Formula & Symmetry & System & Method & Remark & Migration barrier in all three dimensions [eV] \\
\hline
elemental silicon & Fd$\bar{3}$m, no. 227 & migration of the manganese interstitial, diamond-cubic, net charge 0, unpaired electrons: 3 & DFT-HSE06 & The lowest form's or the saddle's largest moves, in the smaller cell and then in HSE06, add up to over 0.8 Å, so HSE06's value is less sure & 0.64 \\